Computed values

When the (100) surface plane of tetragonal Mo4Nb [I4/m] (t_film = 7.1 Å) is calculated with SCAN+rVV10, the density of states within about 0.2 eV of the Fermi level is 0.991 states/eV per atom. We ran HSE06 on the (11-20) surface plane of hexagonal CoRu2Mo [P-6m2] (t_film = 5.4 Å) and found that its density of states within about 0.2 eV of the Fermi level is 0.395 states/eV per atom, its spin polarisation near the Fermi level is -55.04 % and its largest spin moment on one atom is 2.279 μB. We ran PBEsol on the (001) surface plane of tetragonal Ti3CN2 [P4/nmm] (t_film = 12.7 Å) and found that its density of states within about 0.2 eV of the Fermi level is 0.337 states/eV per atom. When the (100) surface plane of tetragonal MgBa8 [I4/mmm] (t_film = 14.2 Å) is calculated with PBEsol, the density of states within about 0.2 eV of the Fermi level is 1.496 states/eV per atom. We ran r2SCAN on rhombohedral GaInAg2Ca4 [R-3m] and found that its density of states within about 0.2 eV of the Fermi level is 0.593 states/eV per atom. We ran r2SCAN on the (11-20) surface plane of trigonal Pt2YBaP2 [P-3m1] (t_film = 8.2 Å) (remark: doubtful) and found that its density of states within about 0.2 eV of the Fermi level is 0.667 states/eV per atom. We ran r2SCAN on a (100)-oriented film of In2Pd4Ca (thickness ≈ 8 Å, indices referred to the ordered cell, Pb substituted for the outermost In) (remark: doubtful) and found that its density of states within about 0.2 eV of the Fermi level is 0.572 states/eV per atom. We ran HSE06 on the (001) surface of In2Se [Cmcm] (15.0 Å film) and found that its density of states within about 0.2 eV of the Fermi level is 0.146 states/eV per atom. We ran PBEsol on triclinic LaO2 [P-1] and found that its density of states within about 0.2 eV of the Fermi level is 0.778 states/eV per atom. We ran PBEsol on the (001) surface of Fe2Ir [Cmcm] (4.0 Å film) (remark: not the ground state; doubtful) and found that its density of states within about 0.2 eV of the Fermi level is 1.552 states/eV per atom and its largest spin moment on one atom is 2.687 μB. When the (010) surface plane of orthorhombic GaRu2V2 [Cmcm] (t_film = 10.6 Å) is calculated with MS-PBEl, the density of states within about 0.2 eV of the Fermi level is 0.937 states/eV per atom. When the (010) surface plane of orthorhombic Al4Ni2HfY [Amm2] (t_film = 10.1 Å) is calculated with AM05, the density of states within about 0.2 eV of the Fermi level is 0.510 states/eV per atom. We ran r2SCAN+rVV10 on the (110) surface plane of monoclinic InPdCa4 [C2/c] (t_film = 14.5 Å) and found that its density of states within about 0.2 eV of the Fermi level is 0.607 states/eV per atom. When Pt4Cu [I4/m] is calculated with r2SCAN+SOC, the density of states within about 0.2 eV of the Fermi level is 1.070 states/eV per atom. We ran PBEsol on the (11-20) surface of TaNb2WC4 [R3m] (6.3 Å film) and found that its density of states within about 0.2 eV of the Fermi level is 0.544 states/eV per atom. When the (100) surface of Pd2Au3Sn2 [C2/m] (9.2 Å film) is calculated with LDA (remark: doubtful), the density of states within about 0.2 eV of the Fermi level is 0.288 states/eV per atom.